At the HSE06 level, Pd substituting for Ni (site 1 of 2) in Ni3Al2 [Fdd2] (1 in 18) (remark: doubtful: it includes the strain energy of another functional's geometry) shows an energy of substitution of -0.48 eV.

According to SOGGA11, gold at the tungsten position in WGe2 (tungsten digermanide) [I4/mmm] (1 in 9) has an energy of substitution of 1.84 eV.

According to HSE06, Ga substituting for Si in SrPdAuSi2 [I-4m2] (1 in 10) has an energy of substitution of -0.13 eV.

According to PBEsol, strontium at the molybdenum position in Mo-Al compound MoAl5 [C2/c] (1 in 6) has an energy of substitution of 3.80 eV.

At the PET-MAD-S 1.6 (machine-learned potential) level, silicon at the phosphorus position (site 4 of 6) in Ga5Al3P6As2 [Cm] (1 in 12) shows an energy of substitution of 1.63 eV.

According to HSE06, S substituting for Cl in trigonal Na3InCl6 [P-31c] (1 in 24) has an energy of substitution of 2.83 eV.

At the r²SCAN+rVV10 level, iron at the aluminum position in AgAlTe2 (silver aluminum telluride) [I-42d] (1 in 8) shows an energy of substitution of 1.65 eV.

According to PBEsol, titanium at the germanium position in GeSb2Te4 (GST124) [R3m] (1 in 7) (remark: doubtful: it includes the strain energy of another functional's geometry) has an energy of substitution of -0.15 eV.

According to PET-OMat-S (machine-learned potential), gold at the rhodium position (4-fold site) in lanthanum rhodium platinum phosphide (La2Rh3PtP4) [C222] (1 in 9) has an energy of substitution of 0.70 eV.

According to r2SCAN, calcium at the zirconium position in WC-type zirconium monotelluride (1 in 18) has an energy of substitution of -0.09 eV.

According to r²SCAN+rVV10, nitrogen at the oxygen position in Ba2CdPoO6 [Fm-3m] (1 in 24) has an energy of substitution of 5.19 eV.

At the PBEsol level, manganese at the hafnium position in hafnium vanadium carbide (Hf3VC4) [Pm-3m] (1 in 12) shows an energy of substitution of 2.96 eV.

At the r2SCAN level, As substituting for Sn (site 3 of 8) in Sn8Ge7Si [P1] (1 in 16) shows an energy of substitution of 0.49 eV.

According to r²SCAN+SOC, Sn substituting for Bi in Hf6VBi2 [P31m] (1 in 6) (remark: doubtful: it includes the strain energy of another functional's geometry) has an energy of substitution of -0.60 eV.

According to LDA, antimony at the tin position (next to 1 Ge, 1 Si and 2 Sn) in SnGe2Si4 [P1] (1 in 4) (remark: doubtful: it includes the strain energy of another functional's geometry) has an energy of substitution of 0.45 eV.

According to r2SCAN, chlorine at the sulfur position (next to 3 Hf) in HfTaS2Se2 [P3m1] (1 in 8) (remark: doubtful: it includes the strain energy of another functional's geometry) has an energy of substitution of 0.10 eV.

At the r2SCAN level, gallium at the indium position in scandium indium selenide (Sc2InSe) [R-3m] (1 in 7) shows an energy of substitution of -0.06 eV.

At the PBEsol level, Cd substituting for Cu in SrPt2CuGa [I-4m2] (1 in 5) shows an energy of substitution of -0.23 eV.

According to PBEsol, ruthenium at the iridium position in Hf-Ir-Al compound HfIrAl2 [Cmcm] (1 in 8) has an energy of substitution of 1.12 eV.

At the SevenNet-0 (machine-learned potential) level, iodine at the selenium position in yttrium gallium selenide (Y2Ga2Se) [R-3m] (1 in 7) shows an energy of substitution of 1.56 eV.

According to PBEsol, silicon at the oxygen position in 2H-ScCuO2 [P63/mmc] (1 in 16) has an energy of substitution of 6.82 eV.

According to r²SCAN+rVV10, Pb substituting for Ga in Na5GaGe2 [P21/m] (1 in 4) (remark: doubtful: it includes the strain energy of another functional's geometry) has an energy of substitution of 1.04 eV.

At the rVV10 level, tantalum at the hafnium position (next to 3 Se and 3 Te) in Hf3TiSe4Te4 [P3m1] (1 in 9) shows an energy of substitution of 1.81 eV.

At the r2SCAN level, arsenic at the tellurium position (2-fold site) in a sheet of GeTe (germanium telluride) (1 in 16) (remark: doubtful: it includes the strain energy of another functional's geometry) shows an energy of substitution of 0.89 eV.